Crystal; Case; Method; Remark; avg. bond distance for Be [Å]; Minimum Be bond distance d_min [Å]; Effective CN of Be atoms; Maximum Be displacement from the ideal position [Å]; avg. bond distance for Ca [Å]; Minimum Ca bond distance d_min [Å]
Be-alloyed rock-salt CaO containing 8 Be in place of Ca per 16 formula units; single quasirandom supercell with P1 symmetry at zero stress; r2SCAN+rVV10; "not checked against measurements; the rock-salt cell is probably only metastable; the rock-salt cell is partly reconstructed"; 1.588; 1.493; 3.2; 1.49; 2.337; 2.147